Y2AuGa8 (P4/mmm)
functional: r²SCAN
shear modulus: 32.4 GPa
Young's modulus: 85.3 GPa
Poisson ratio: 0.32
density: 7.34 g/cm³
hydrostatic bulk modulus: 76.9 GPa
universal anisotropy index: 0.24

Ba2TiO3(TeO3) (R3)
functional: r²SCAN
mean Bader charge (Ba): 1.61 e
mean Bader charge (Ti): 2.23 e
mean Bader charge (Te): 2.35 e
mean Bader charge (O): -1.30 e

GdS2 (P21/c)
functional: r²SCAN
Curie Weiss temperature: -9.9 K

KCaCoCl5 (C2/c)
functional: r²SCAN+U+rVV10 shifted to the HSE06 gap
onset of direct absorption at 1 per μm: 4.86 eV
calculated onset above band gap: 0.03 eV
onset of direct absorption at 10 per μm: 5.68 eV
direct absorption at 589 nm: 0.00 per μm
efficiency of an ideal solar cell 0.5 μm thick by direct absorption: 0.0 %

NiAuSn (F-43m)
functional: r²SCAN
interband ε2 (3 eV): 10
interband ε2 (5 eV): 5.8

NaAuI6 (P-1)
functional: r²SCAN+rVV10
electrons per atom (filled shells, Au 5d): 9.4
band centre from the valence band top (filled shells, Au 5d): -4.05 eV
electrons per atom (filled shells, I 5p): 5.2
band centre from the valence band top (filled shells, I 5p): -1.77 eV

B2 ScZn (Pm-3m)
functional: r²SCAN
mean Bader basin volume (Sc): 12.3 Å³
mean Bader basin volume (Zn): 24.6 Å³

Sc4Ru3Ag (R-3m)
functional: r²SCAN
electrons per atom (filled shells, Sc 3d): 1.8
band centre from the Fermi level (filled shells, Sc 3d): -1.89 eV
electrons per atom (filled shells, Ru 4d): 7.6
band centre from the Fermi level (filled shells, Ru 4d): -1.82 eV
electrons per atom (filled shells, Ag 4d): 9.7
band centre from the Fermi level (filled shells, Ag 4d): -5.58 eV